Cs3K2LiBi2 [R-3m]
functional: MACE-MPA-0 (machine-learned potential)
shear modulus (Hill average): 5.69 GPa
Young's modulus (Hill average): 14.69 GPa
elastic constant C11: 20.44 GPa
elastic constant C12: 8.16 GPa
elastic constant C13: 4.21 GPa
elastic constant C33: 32.04 GPa

Ti4CuZn (110) surface [No. 123], 8.2 Å slab
functional: DFT-HSE06
computed band gap: 0.00 eV

Co3N [No. 182], O_N, on 1 of 6 sublattice sites
functional: DFT-PBEsol
lattice constant a: 4.487 Å
lattice constant c: 4.272 Å
mean distance from the doped site to its 6 nearest neighbours: 1.903 Å
change in volume per atom: 0.936 %

pyrite-type PbO2
functional: HISS
computed widest gap near the Fermi level: 0.819 eV
computed gap between filled and empty levels: 0.819 eV
expt.: PbO2 (β, P42/mnm): optical gap = 1.7 eV